Computed values

r2SCAN+rVV10 predicts that the (110) surface plane of PbGaF7 in Imma has an ionization energy (IE) calculated with a semilocal XC functional of 10.79 eV and a semilocal electron affinity χ = E_vac − EC of 7.00 eV.
DFT (r2SCAN) predicts that K2NiCu4F2 in P4/nmm has an incompressibility of 37 GPa.
DFT (r2SCAN) predicts that ordered W3Ge0.5Si0.5 in Pmma has a modulus of rigidity (G) of 168 GPa and a modulus of elasticity of 420 GPa.
DFT (r2SCAN) predicts that Mn3Zn2N in P4132 (remark: the magnetic order is undecided) has a net spin moment of 0.0 μB/atom.
HSE06, as a correction to r2SCAN gives the (12-1) surface plane of ordered Hf0.5Zr0.5O2 in P21/c (against: InP) an ionization energy (HSE06) of 8.20 eV and a depth of the HSE06 conduction band minimum below the vacuum level of 2.71 eV.
DFT (r2SCAN) gives the (332) surface plane of Bi4Ti3O12 in I-43d a surface energy of 0.9 J m⁻².
DFT (r2SCAN) gives Cu3AuZn2 in C2/m a volume of 13 A^3/atom.
r2SCAN+rVV10 gives the (40-1) surface of TaOI3 in C2/m a surface energy of 0.2 J m⁻².
DFT (r2SCAN) gives HfZrAl2C2N2 in R-3m a ΔHf of -1.1 eV/atom.
DFT (r2SCAN) predicts that the (100) surface of ZrZn2Al in P4/mmm has a surface energy of 1.9 J m⁻².
DFT (r2SCAN) gives AlSnF7 in Imma a net spin moment of 0.0 μB/atom.
DFT (r2SCAN) gives He(i) in LuNb3O6 in P-62m (remark: in a cell of 20 atoms) a binding energy of a single interstitial He atom of -0.49 eV and a relaxation volume of one He interstitial of 2.1 Å3.
DFT (r2SCAN) gives BiHf15O32 in P1 a density of 10.05 g/cc, an energy above the convex hull of competing phases of 19 meV/atom and a cohesive energy of 7.54 eV/atom.
DFT (r2SCAN) gives TaAsO4 in Pca21 a density of 5.99 g/cc and a cohesive energy of 5.95 eV/atom.
r2SCAN+rVV10 gives the (0001) surface plane of Li2VF6 in R-3 an ionization energy (IE) calculated with a semilocal XC functional of 7.52 eV and a semilocal electron affinity χ = E_vac − EC of 7.19 eV.
a search for hops corrected in HSE06 (with a learned potential, which alone relaxed some or all structures) gives xenotime-type GdAsO4 (ion: H, by: interstitial, directions: 3) a HSE06 hydrogen interstitial migration energy for three-dimensional diffusion of 0.45 eV.
DFT (r2SCAN) predicts that the (100) surface plane of Ti3Co4Sb3 in Imm2 has an electron work function of 4.4 eV.
an optimally tuned hybrid with spin-orbit coupling predicts that BeGa2SiN4 in Pna21 has a calculated E_gap of 5.6 eV.
DFT (r2SCAN) gives SnAs2O5 in Pbcn an incompressibility of 85 GPa.
band alignment (HSE06, as a correction to r2SCAN) predicts that the (001) surface plane of Bi6CdO4(PO4)4 in P-1 (against: InP) (remark: about 1.3 eV more on a face of like energy) has a HSE06 VBO for holes coming from InP of 1.00 eV.
r2SCAN+rVV10 predicts that KSr2YPtZn3 in P-3m1 has a density of 4.43 g/cc and a cohesive energy of 2.99 eV/atom.
r2SCAN+rVV10 predicts that Ba3TaAs3Se in R3m has a volume of 32 A^3/atom.
DFT (r2SCAN) gives Ni2GaO4 in Fd-3m a net spin moment of 0.4 μB/atom.
DFT (r2SCAN) predicts that Mg4MnTaN6 in C2 has a net spin moment of 0.2 μB/atom.
DFT (r2SCAN) gives ScBO in P-3m1 a calculated E_gap of 0.0 eV.
DFT-PBEsol predicts that NaZr2N3 in Immm has a net spin moment of 0.0 μB/atom.
learned potential, on a structure that it relaxed and DFT didn't gives the (301) surface plane of VPt8 in I4/mmm a MLIP adsorption energy of O (MLIP-relaxed structure, no DFT relaxation) of -0.11 eV, a MLIP adsorption energy of CO at the MLIP-relaxed geometry, without DFT relaxation of -1.55 eV and an O adsorption energy minus CO adsorption energy from a machine-learned potential (geometry optimised with that potential, not DFT) of 1.44 eV.
DFT (r2SCAN) predicts that Sr29La2O32 in I4/mmm has a density of 5.03 g/cc, an energy above the convex hull of competing phases of 20 meV/atom and a cohesive energy of 5.41 eV/atom.
DFT (r2SCAN) gives Hf10Ga3C6 in Pm a volume of 16 A^3/atom.
DFT (r2SCAN) predicts that Ba2Ta7O9S in I4mm has a net spin moment of 0.0 μB/atom.
DFT (r2SCAN) predicts that the (113) surface of Ti2BN in P21/m has a surface energy of 2.1 J m⁻².
DFT (r2SCAN) gives TiTa4N5 in R-3m a modulus of rigidity (G) of 247 GPa and a modulus of elasticity of 599 GPa.